Simulation summary

## monoclinic zirconium dioxide, (Y_Zr + Sc_Zr) complex, charge -1, spin 1/2, about C1 symmetry, nucleus: Sc with 7 O at 2.08 to 2.28 Å, part of the defect, 2.15 Å from the atom with the most spin
PBEsol on HSE06 geometries results
remark: transition-metal guests' couplings missed their lab check; this charge is never the stable one
⁴⁵Sc isotropic hfc constant: -9.62 MHz
anisotropic hyperfine constant b of ⁴⁵Sc (A∥ = a + 2b): 0.20 MHz

## wurtzite AlN (space group P63mc), Sc on Al's site next to interstitial N, charge +1, spin 1, about Cs symmetry, nucleus: Sc with 6 N at 2.02 to 2.55 Å, part of the defect, 2.14 Å from the atom with the most spin
HSE06 results
remark: transition-metal guests' couplings missed their lab check
⁴⁵Sc isotropic hfc constant: -1.48 MHz
anisotropic hyperfine constant b of ⁴⁵Sc (A∥ = a + 2b): 2.87 MHz

## 4H-silicon carbide, pair made of a vanadium-for-silicon substitution and a scandium-for-silicon substitution, 4H polytype, charge +1, spin 1/2, on the quasi-cubic site of Si and the quasi-cubic site of Si, about C1 symmetry, nucleus: Sc with 5 C at 2.08 to 2.94 Å, part of the defect, 2.17 Å from the atom with the most spin
HSE06 results
remark: transition-metal guests' couplings missed their lab check
⁴⁵Sc isotropic hfc constant: 74.5 MHz
anisotropic hyperfine constant b of ⁴⁵Sc (A∥ = a + 2b): 29.8 MHz

## HZO (space group Pc), (Sc_Hf + F_O) complex, polar orthorhombic phase, Hf and Zr in alternate (001) planes, charge +1, spin 1/2, on the O site with 2 Hf and 1 Zr at a mean 2.11 Å, about C1 symmetry, nucleus: Sc with 6 O at 2.07 to 2.25 Å and 1 F at 2.15 Å, part of the defect, 2.25 Å from the atom with the most spin
HSE06 results
remark: transition-metal guests' couplings missed their lab check; a lower, rearranged state exists
⁴⁵Sc isotropic hfc constant: -9.28 MHz
anisotropic hyperfine constant b of ⁴⁵Sc (A∥ = a + 2b): 0.87 MHz

## HfO2 (space group Pca21), N on O's site next to Sc on Hf's site, charge +1, spin 1/2, on the O site with 3 Hf at a mean 2.10 Å, about C1 symmetry, nucleus: Sc with 6 O at 1.99 to 2.27 Å and 1 N at 2.08 Å, part of the defect, 2.08 Å from the atom with the most spin
r2SCAN on HSE06 geometries results
remark: transition-metal guests' couplings missed their lab check; the electron may be partly the host's own
⁴⁵Sc isotropic hfc constant: -10.6 MHz
anisotropic hyperfine constant b of ⁴⁵Sc (A∥ = a + 2b): 3.66 MHz